Computed values

The etch step (*Ge)GeBr3 + HCl(g) → *GeH + GeBr3Cl(g) (HCl breaking the last Ge-Ge back bond; once the site has reacted with 2 Br2) on Br-Ge(100) surface (2×1, 1 Br on each dimer atom) (in-plane cell area of 1.28 nm²) was studied in r²SCAN+rVV10 (remark: includes the strain of a crowded layer; other bonds change too; the saddle covers only a later part of the step), where its μ⊥(TS) − μ⊥(initial surface) per cell, positive toward the vacuum equals 0.14 e Å, its Hirshfeld partial charge on the reacting chlorine in the transition state equals -0.12 e and its Hirshfeld partial charge on the reacting hydrogen in the transition state equals -0.01 e. The etch step (*Si)2(*SiH)SiF + HF(g) + H2O(g) → (*Si)(*SiH)SiF2 + *SiH + H2O(g) (HF breaking the Si-Si back bond, with H2O as the proton's relay; doped with P; P in place of a subsurface Si, two bonds from the site) on H-Si(100) surface (2×1, 1 H on each dimer atom) (in-plane cell area of 1.18 nm²) was studied in r²SCAN+rVV10, where its μ⊥(TS) − μ⊥(initial surface) per cell, positive toward the vacuum equals 0.09 e Å, its Hirshfeld partial charge on the reacting fluorine in the transition state equals -0.19 e and its Hirshfeld partial charge on the reacting oxygen in the transition state equals -0.12 e. The etch step (*GeH)(*Si)2Si(OH) + HF(g) → (*GeH)(*Si)2SiF + H2O(g) (HF replacing OH) on OH/H-terminated Si0.5Ge0.5(100) (OH on Si and H on Ge in each dimer, alternating sides of the row) (central Si, starting bonds to O/Si/Si/Ge = 1.66/2.35/2.36/2.47 Å, dissociation of the 1.66 Å bond, 1.22 nm² per cell) was studied in r²SCAN+rVV10 (remark: one random arrangement of the alloy), where its μ⊥(TS) − μ⊥(initial surface) per cell, positive toward the vacuum equals 0.09 e Å, its Hirshfeld partial charge on the reacting silicon in the transition state equals 0.17 e, its Hirshfeld partial charge on the reacting oxygen in the transition state equals -0.16 e, its Hirshfeld partial charge on the reacting fluorine in the transition state equals -0.26 e, its Hirshfeld partial charge on the reacting hydrogen in the transition state equals 0.14 e and its outward surface dipole change per cell from before to after the step, with any gas-phase product removed equals -0.13 e Å. Within r²SCAN+rVV10, the reaction O-H* + SiCl4 → O-SiCl3* + HCl (first ligand exchange) on chlorinated α-Al2O3(0001) (terminal Cl density 5.1 nm⁻², bridging OH density 5.1 nm⁻²) (simulation cell of area 1.37 nm²) is found to have a Δμz per cell (z outward, surface after the step minus surface before, any gaseous product removed) of 0.00 e Å. The reaction O-H* + O-SnI3* → (O)2SnI2* + HI (later ligand exchange; following O-H* + SnI4 → O-SnI3* + HI; the grafted Sn is bonded to one O of the surface) on amorphous SiO2 with 4.1 OH per nm² (1.45 nm² cell) was studied in r²SCAN+rVV10 (remark: one patch of a glass that a learned potential made), where its Δμz per cell (z outward, surface after the step minus surface before, any gaseous product removed) equals 0.05 e Å.